Computed values

- Sn interstitial in a-SiBCN with 8% H, charge state +2, averaged over the lowest-energy site in each cell: r2SCAN (remark: this method missed its lab check; the glass is a bond-switching model; the guest binds to a flaw of the glass in some cells) nearest-neighbour distance from Sn 2.20 Å